Q: What does rev-vdW-DF2 give for the reaction Ti(N(CH3)2)2Cl2* → Ti(N(CH3)2)2Cl* + Cl* on Al-terminated Al3Ti(110) precovered with 8.6 C per nm² (1.4 nm² cell) (remark: the layer has a lower arrangement that the search missed; the barrier may be too high, as the path starts above the reactants' lowest state; the surface itself rearranges; counts from the reactant's rearranged layer; may include a further rebuilding of the surface; the barrier may be too low, as DFT didn't follow the whole path)?
A: The d(Ti–Cl) at the transition state for the bond being cleaved is 3.28 Å, the TS imaginary mode frequency with a frozen slab (absolute value) is 18 cm^-1 and the change in forward activation energy on including zero-point energy is -0.03 eV.